{"formula": "monoclinic Ga2O3", "case": "V_O-C_O complex, on the O site with 4 Ga neighbours at a mean 2.01 Å and the O site with 3 Ga neighbours at a mean 1.87 Å, net spin 1 μB at charge -1 and 0 μB at charge -2, in a metastable form at charge -1", "xc": "HSE06 + one-dimensional multiphonon theory", "remark": "one charge is never the lowest (negative U); the carrier changes its orbital on the way; such values missed their lab check badly, and real capture can be far faster", "direct multiphonon capture cross-section at 300 K (electron capture at charge -1) [cm²]": 4.8e-18, "direct multiphonon capture cross-section at 150 K (electron capture at charge -1) [cm²]": 2.1e-18, "direct multiphonon capture cross-section at 450 K (electron capture at charge -1) [cm²]": 6.3e-18, "direct multiphonon capture coefficient at 300 K (electron capture at charge -1) [cm³/s]": 1.1e-10, "activation energy of the capture cross-section near 300 K (electron capture at charge -1) [eV]": 0.02}
{"formula": "wurtzite ZnO", "sg": "#186", "case": "Ru_Zn defect, net spin 0 μB at charge +2 and 1 μB at charge +1, in a metastable form at charge +1", "xc": "DD-r2SCAN + one-dimensional multiphonon theory with HSE06 coupling", "remark": "a lower electronic state was found; the carrier changes its orbital on the way; such values missed their lab check badly, and real capture can be far faster", "direct multiphonon capture cross-section at 300 K (hole capture at charge +1) [cm²]": 6.9e-20}
{"formula": "diamond cubic Si", "case": "Te_Si-S_Si complex, net spin 1 μB at charge +1 and 0 μB at charge 0", "xc": "HISS + one-dimensional multiphonon theory with HSE06 coupling", "remark": "depends on the cell's size; from an extrapolated curve; other routes probably dominate; such values missed their lab check badly, and real capture can be far faster", "direct multiphonon capture cross-section at 300 K (electron capture at charge +1) [cm²]": 8.7e-15}
{"formula": "wurtzite GaN", "sg": "P63mc", "case": "Mn on Ga's site next to S on N's site, net spin 4 μB at charge +1 and 5 μB at charge 0, in a metastable form at charge +1", "xc": "DD-r2SCAN + one-dimensional multiphonon theory with HSE06 coupling", "remark": "the carrier changes its orbital on the way; from an extrapolated curve; such values missed their lab check badly, and real capture can be far faster", "direct multiphonon capture cross-section at 300 K (hole capture at charge 0) [cm²]": 7.4e-16}
{"formula": "HfZrO4", "sg": "Pc", "case": "Mg on Hf's site next to interstitial H, net spin 1 μB at charge 0 and 0 μB at charge -1, in a metastable form at charge 0", "xc": "DD-r2SCAN + one-dimensional multiphonon theory with HSE06 coupling", "remark": "one charge is never the lowest (negative U); the host also self-traps holes; from an extrapolated curve; near or past the s-wave limit, so it only shows fast capture; such values missed their lab check badly, and real capture can be far faster", "direct multiphonon capture cross-section at 300 K (hole capture at charge -1) [cm²]": 6.2e-13}
{"formula": "monoclinic HfO2", "sg": "P21/c", "case": "N on O's site next to N on O's site, on the O site with 3 Hf neighbours at a mean 2.08 Å and the O site with 3 Hf neighbours at a mean 2.08 Å, net spin 1 μB at charge +3 and 2 μB at charge +2, in a metastable form at charge +2", "xc": "HSE06 + one-dimensional multiphonon theory", "remark": "it has rearranged away from the named sites; the host also self-traps holes; the repulsion is overstated; depends on where the coupling is taken; such values missed their lab check badly, and real capture can be far faster", "direct multiphonon capture cross-section at 300 K (hole capture at charge +2) [cm²]": 2e-21, "direct multiphonon capture cross-section at 150 K (hole capture at charge +2) [cm²]": 2.6e-23, "direct multiphonon capture cross-section at 450 K (hole capture at charge +2) [cm²]": 2.1e-20, "direct multiphonon capture coefficient at 300 K (hole capture at charge +2) [cm³/s]": 1.3e-14, "activation energy of the capture cross-section near 300 K (hole capture at charge +2) [eV]": 0.16}
{"formula": "zinc-blende AlAs", "case": "H_i defect, net spin 0 μB at charge +1 and 1 μB at charge 0", "xc": "r2SCAN + one-dimensional multiphonon theory with HSE06 coupling", "remark": "a lower electronic state was found; one charge is never the lowest (negative U); one vibration describes it poorly; from an extrapolated curve; such values missed their lab check badly, and real capture can be far faster", "direct multiphonon capture cross-section at 300 K (electron capture at charge +1) [cm²]": 2.9e-14}
{"formula": "rhombohedral perovskite LaAlO3", "case": "V_La defect, net spin 5 μB at charge +2 and 4 μB at charge +1", "xc": "HISS + one-dimensional multiphonon theory with HSE06 coupling", "remark": "a real capture probably passes through an excited state; the carrier changes its orbital on the way; such values missed their lab check badly, and real capture can be far faster", "direct multiphonon capture cross-section at 300 K (hole capture at charge +1) [cm²]": 4.4e-18}
{"formula": "hexagonal La2O3", "case": "Ni_La defect, net spin 3 μB at charge 0 and 2 μB at charge -1", "xc": "r2SCAN + one-dimensional multiphonon theory with HSE06 coupling", "remark": "the carrier changes its orbital on the way; the host also self-traps holes; from an extrapolated curve; other routes probably dominate; depends on where the coupling is taken; such values missed their lab check badly, and real capture can be far faster", "direct multiphonon capture cross-section at 300 K (hole capture at charge -1) [cm²]": 1.6e-15}
{"formula": "bixbyite In2O3", "case": "Te_O defect, net spin 1 μB at charge +3 and 0 μB at charge +2, in a metastable form at charge +3", "xc": "HSE06 + one-dimensional multiphonon theory", "remark": "it has rearranged away from the named sites; one charge is never the lowest (negative U); one vibration describes it poorly; other routes probably dominate; such values missed their lab check badly, and real capture can be far faster", "direct multiphonon capture cross-section at 300 K (electron capture at charge +3) [cm²]": 9.3e-17, "direct multiphonon capture cross-section at 150 K (electron capture at charge +3) [cm²]": 4.3e-17, "direct multiphonon capture cross-section at 450 K (electron capture at charge +3) [cm²]": 2e-16, "direct multiphonon capture coefficient at 300 K (electron capture at charge +3) [cm³/s]": 2.3e-09, "activation energy of the capture cross-section near 300 K (electron capture at charge +3) [eV]": 0.04}
{"formula": "zinc-blende CdTe", "sg": "#216", "case": "Sb_Cd defect, net spin 0 μB at charge +1 and 1 μB at charge 0", "xc": "HISS + one-dimensional multiphonon theory with HSE06 coupling", "remark": "one vibration describes it poorly; other routes probably dominate; such values missed their lab check badly, and real capture can be far faster", "direct multiphonon capture cross-section at 300 K (electron capture at charge +1) [cm²]": 4.1e-15}
{"formula": "InGaZnO4", "sg": "#10", "case": "Sn_Ga-Li_Zn complex, with its cations ordered, net spin 1 μB at charge +1 and 0 μB at charge 0", "xc": "HISS + one-dimensional multiphonon theory with HSE06 coupling", "remark": "from an extrapolated curve; such values missed their lab check badly, and real capture can be far faster", "direct multiphonon capture cross-section at 300 K (hole capture at charge 0) [cm²]": 1.6e-15}
{"formula": "cubic Y2O3", "sg": "Ia-3", "case": "Sn on Y's site, on the Y site with 6 O neighbours at a mean 2.28 Å, net spin 1 μB at charge 0 and 0 μB at charge -1", "xc": "r2SCAN + one-dimensional multiphonon theory with HSE06 coupling", "remark": "one charge is never the lowest (negative U); the host also self-traps holes; other routes probably dominate; depends on where the coupling is taken; such values missed their lab check badly, and real capture can be far faster", "direct multiphonon capture cross-section at 300 K (hole capture at charge -1) [cm²]": 2.7e-19}
{"formula": "cubic BAs", "sg": "F-43m", "case": "Cr on B's site, net spin 3 μB at charge 0 and 4 μB at charge -1", "xc": "DD-r2SCAN + one-dimensional multiphonon theory with HSE06 coupling", "remark": "from an extrapolated curve; other routes probably dominate; such values missed their lab check badly, and real capture can be far faster", "direct multiphonon capture cross-section at 300 K (electron capture at charge 0) [cm²]": 6.5e-23}
{"formula": "rock-salt MgO", "case": "Rh_Mg defect, net spin 1 μB at charge +2 and 0 μB at charge +1", "xc": "DD-r2SCAN + one-dimensional multiphonon theory with HSE06 coupling", "remark": "the carrier changes its orbital on the way; from an extrapolated curve; other routes probably dominate; such values missed their lab check badly, and real capture can be far faster", "direct multiphonon capture cross-section at 300 K (hole capture at charge +1) [cm²]": 2.8e-22}
{"formula": "wurtzite AlN", "case": "Pt_Al defect, net spin 2 μB at charge -1 and 1 μB at charge -2", "xc": "HSE06 + one-dimensional multiphonon theory", "remark": "from an extrapolated curve; such values missed their lab check badly, and real capture can be far faster", "direct multiphonon capture cross-section at 300 K (electron capture at charge -1) [cm²]": 7.2e-24, "direct multiphonon capture cross-section at 450 K (electron capture at charge -1) [cm²]": 3.1e-23, "direct multiphonon capture coefficient at 300 K (electron capture at charge -1) [cm³/s]": 1.5e-16, "activation energy of the capture cross-section near 300 K (electron capture at charge -1) [eV]": 0.08}
{"formula": "c-BN", "case": "N_B defect, net spin 1 μB at charge +1 and 0 μB at charge 0", "xc": "DD-r2SCAN + one-dimensional multiphonon theory with HSE06 coupling", "remark": "depends on where the coupling is taken; such values missed their lab check badly, and real capture can be far faster", "direct multiphonon capture cross-section at 300 K (hole capture at charge 0) [cm²]": 7.7e-24}
{"formula": "zinc-blende InP", "sg": "#216", "case": "P_In defect, net spin 0 μB at charge +2 and 1 μB at charge +1", "xc": "r2SCAN + one-dimensional multiphonon theory with HSE06 coupling", "remark": "from an extrapolated curve; near or past the s-wave limit, so it only shows fast capture; depends on where the coupling is taken; such values missed their lab check badly, and real capture can be far faster", "direct multiphonon capture cross-section at 300 K (electron capture at charge +2) [cm²]": 1.9e-12}
{"formula": "cubic GaAs", "case": "Au_i defect, net spin 1 μB at charge 0 and 0 μB at charge -1, in a metastable form at charge -1", "xc": "r2SCAN + one-dimensional multiphonon theory with HSE06 coupling", "remark": "one charge is never the lowest (negative U); such values missed their lab check badly, and real capture can be far faster", "direct multiphonon capture cross-section at 300 K (electron capture at charge 0) [cm²]": 7.4e-16}
{"formula": "beta-Si3N4", "case": "H_i-V_N complex, on the N site with 3 Si neighbours at a mean 1.73 Å, net spin 1 μB at charge +1 and 0 μB at charge 0, in a metastable form at charge +1", "xc": "HISS + one-dimensional multiphonon theory with HSE06 coupling", "remark": "one charge is never the lowest (negative U); such values missed their lab check badly, and real capture can be far faster", "direct multiphonon capture cross-section at 300 K (hole capture at charge 0) [cm²]": 5.8e-16}
{"formula": "cubic diamond (C)", "case": "Mg_C-Ge_C complex, net spin 0 μB at charge 0 and 1 μB at charge -1", "xc": "HISS + one-dimensional multiphonon theory with HSE06 coupling", "remark": "it has rearranged away from the named sites; the carrier changes its orbital on the way; from an extrapolated curve; such values missed their lab check badly, and real capture can be far faster", "direct multiphonon capture cross-section at 300 K (electron capture at charge 0) [cm²]": 5.9e-17}
{"formula": "α-quartz SiO2", "case": "Tc_Si defect, net spin 4 μB at charge -1 and 3 μB at charge -2", "xc": "HISS + one-dimensional multiphonon theory with HSE06 coupling", "remark": "the repulsion is overstated; depends on where the coupling is taken; such values missed their lab check badly, and real capture can be far faster", "direct multiphonon capture cross-section at 300 K (electron capture at charge -1) [cm²]": 4.7e-19}
{"formula": "4H-SiC", "sg": "P63mc", "case": "S on C's site next to interstitial N, on the hexagonal site of C, net spin 1 μB at charge 0 and 0 μB at charge -1, in a metastable form at charge -1", "xc": "DD-r2SCAN + one-dimensional multiphonon theory with HSE06 coupling", "remark": "one charge is never the lowest (negative U); such values missed their lab check badly, and real capture can be far faster", "direct multiphonon capture cross-section at 300 K (electron capture at charge 0) [cm²]": 4.2e-14}
{"formula": "m-ZrO2", "case": "Cu_Zr defect, net spin 3 μB at charge +2 and 2 μB at charge +1", "xc": "HSE06 + one-dimensional multiphonon theory", "remark": "the same atoms are lower as another defect; the spin is unsure; the host also self-traps holes; from an extrapolated curve; such values missed their lab check badly, and real capture can be far faster", "direct multiphonon capture cross-section at 300 K (hole capture at charge +1) [cm²]": 3.6e-18, "direct multiphonon capture cross-section at 150 K (hole capture at charge +1) [cm²]": 8.7e-20, "direct multiphonon capture cross-section at 450 K (hole capture at charge +1) [cm²]": 2.3e-17, "direct multiphonon capture coefficient at 300 K (hole capture at charge +1) [cm³/s]": 2.3e-11, "activation energy of the capture cross-section near 300 K (hole capture at charge +1) [eV]": 0.13}
{"formula": "α-Al2O3", "sg": "R-3c", "case": "Ga on Al's site next to a vacancy of O, net spin 1 μB at charge -1 and 0 μB at charge -2", "xc": "HSE06 + one-dimensional multiphonon theory", "remark": "depends on where the coupling is taken; such values missed their lab check badly, and real capture can be far faster", "direct multiphonon capture cross-section at 300 K (electron capture at charge -1) [cm²]": 1.1e-17, "direct multiphonon capture cross-section at 150 K (electron capture at charge -1) [cm²]": 1.6e-18, "direct multiphonon capture cross-section at 450 K (electron capture at charge -1) [cm²]": 3e-17, "direct multiphonon capture coefficient at 300 K (electron capture at charge -1) [cm³/s]": 2.2e-10, "activation energy of the capture cross-section near 300 K (electron capture at charge -1) [eV]": 0.07}
{"formula": "Ge-I", "case": "V_Ge-S_Ge complex, net spin 0 μB at charge 0 and 1 μB at charge -1", "xc": "HISS + one-dimensional multiphonon theory with HSE06 coupling", "remark": "the spin is unsure; from an extrapolated curve; other routes probably dominate; such values missed their lab check badly, and real capture can be far faster", "direct multiphonon capture cross-section at 300 K (electron capture at charge 0) [cm²]": 1.1e-22}
{"formula": "zircon-type ZrSiO4", "case": "V_Zr defect, net spin 0 μB at charge -2 and 1 μB at charge -3", "xc": "r2SCAN + one-dimensional multiphonon theory with HSE06 coupling", "remark": "a lower electronic state was found; one charge is never the lowest (negative U); the carrier changes its orbital on the way; one vibration describes it poorly; from an extrapolated curve; near or past the s-wave limit, so it only shows fast capture; such values missed their lab check badly, and real capture can be far faster", "direct multiphonon capture cross-section at 300 K (hole capture at charge -3) [cm²]": 2.2e-12}